DFT results

Task: estimate the DFT (PBEsol) result for hexagonal Mg3N2 in P6_3/mmc ((0001) in-plane biaxial strain of -0.75%).
Answer: strain energy 1.255 meV/atom and mean in-plane normal stress in the tension-positive convention -2.165 GPa

Task: estimate the DFT-LDA result for monoclinic Sr2CaPbTe4 in P2/m ([001] axis strained uniaxially by +1.5%).
Answer: strain energy 1.120 meV/atom and uniaxial stress (+ tensile, − compressive) 0.724 GPa

Q: What does DFT (PBEsol) give for monoclinic MgHg3SSe2Te in Cm ((100) in-plane biaxial strain of -1.2%)?
A: The strain energy is 2.009 meV/atom and the mean in-plane normal stress in the tension-positive convention is -0.929 GPa.

Q: What does vdW-DF-C09 give for monoclinic BaAgAuF6 in C2 (+6.75% [001]/[010] shear strain)?
A: The strain energy is -0.411 meV/atom and the σ_shear is -0.088 GPa.

Q: What does PET-OMAD-S (machine-learned potential) give for orthorhombic Al4P2AsSb in Amm2 ((001) in-plane biaxial strain of -1.5%)?
A: The strain energy is 3.101 meV/atom and the mean in-plane normal stress in the tension-positive convention is -1.470 GPa.

Q: What does SOGGA give for orthorhombic CdZnSeTe in Pmm2 (+3% biaxial strain parallel to (001), zero out-of-plane strain)?
A: The strain energy is 15.27 meV/atom and the mean in-plane normal stress in the tension-positive convention is 2.945 GPa.

Task: estimate the DFT (PBEsol) result for orthorhombic Ca4MgTe5 in Immm ((001) in-plane biaxial strain of -1%).
Answer: strain energy 1.600 meV/atom and mean in-plane normal stress in the tension-positive convention -0.864 GPa

Task: estimate the SevenNet-0 (machine-learned potential) result for perovskite SrFeO3 (+3% biaxial strain parallel to (110), zero out-of-plane strain).
Answer: strain energy 17.42 meV/atom and mean in-plane normal stress in the tension-positive convention 7.458 GPa

Q: What does DFT (PBEsol) give for monoclinic Sr2Li2HfSe5 in C2/m ((001) in-plane biaxial strain of -0.5%)?
A: The strain energy is 0.351 meV/atom and the mean in-plane normal stress in the tension-positive convention is -0.480 GPa.

Q: What does r2SCAN meta-GGA give for rhombohedral LaGaO3 in R-3c ([1-100] axis strained uniaxially by +2.4%)?
A: The strain energy is 4.984 meV/atom and the uniaxial stress (+ tensile, − compressive) is 5.631 GPa.

Task: estimate the r2SCAN meta-GGA result for TiSe2 in Pbcn (-0.8% biaxial strain in the (001) plane).
Answer: strain energy 1.096 meV/atom and mean in-plane normal stress in the tension-positive convention -0.989 GPa

Task: estimate the r2SCAN meta-GGA result for rhombohedral Ti3Si4C7 in R3m ((10-10) in-plane biaxial strain of +1%).
Answer: strain energy 3.092 meV/atom and mean in-plane normal stress in the tension-positive convention 4.255 GPa

Task: estimate the GFN1-xTB (tight binding) result for rhombohedral GaAl3SbAs3 in R3m ([1-100] axis strained uniaxially by -1.2%).
Answer: strain energy -0.473 meV/atom and uniaxial stress (+ tensile, − compressive) -0.514 GPa

Q: What does r2SCAN meta-GGA give for 2H-AlN (+0.75% [0001]/[1-100] shear strain)?
A: The strain energy is 0.224 meV/atom and the σ_shear is 0.930 GPa.

Q: What does DFT-LDA give for MgTe in F-43m (-2% biaxial strain in the (111) plane)?
A: The strain energy is 5.522 meV/atom and the mean in-plane normal stress in the tension-positive convention is -1.366 GPa.

Task: estimate the rVV10 result for trigonal HfPtS4 in P-3m1 ((0001) in-plane biaxial strain of +1%).
Answer: strain energy 2.292 meV/atom and mean in-plane normal stress in the tension-positive convention 1.762 GPa

Task: estimate the mBEEF result for TiO2-II in Pbcn (+1.8% shear strain between [001] and [100]).
Answer: strain energy 1.508 meV/atom and σ_shear 2.588 GPa

Q: What does r2SCAN meta-GGA give for trigonal SrCa2F6 in P-31m ((0001) in-plane biaxial strain of +0.8%)?
A: The strain energy is 0.445 meV/atom and the mean in-plane normal stress in the tension-positive convention is 0.536 GPa.

Task: estimate the PET-OMAD-S (machine-learned potential) result for orthorhombic GaAl2As2Sb in Imm2 ((010) in-plane biaxial strain of +1.2%).
Answer: strain energy 2.794 meV/atom and mean in-plane normal stress in the tension-positive convention 1.487 GPa

Q: What does DFT (PBEsol) give for tetragonal NiSn4 in I4/mmm ((001) in-plane biaxial strain of -1.2%) (remark: doubtful)?
A: The strain energy is 3.224 meV/atom.

Q: What does MACE-MPA-0 (machine-learned potential) give for SnSiO4 in I-4 (+4.5% biaxial strain in the (001) plane, other dimensions held)?
A: The strain energy is 11.95 meV/atom and the mean in-plane normal stress in the tension-positive convention is 2.320 GPa.

Q: What does r2SCAN meta-GGA give for cubic GeSi7 in P-43m ([111] axis strained uniaxially by +1.2%)?
A: The strain energy is 1.691 meV/atom and the uniaxial stress (+ tensile, − compressive) is 2.238 GPa.

Q: What does rigid-ion Morse (force field) give for rock-salt BaO ([001] axis strained uniaxially by +2.4%)?
A: The strain energy is 4.538 meV/atom and the uniaxial stress (+ tensile, − compressive) is 2.782 GPa.

Task: estimate the MACE-MPA-0 (machine-learned potential) result for TaMo6 in R-3m (+1% biaxial strain in the (0001) plane).
Answer: strain energy 3.552 meV/atom and mean in-plane normal stress in the tension-positive convention 3.512 GPa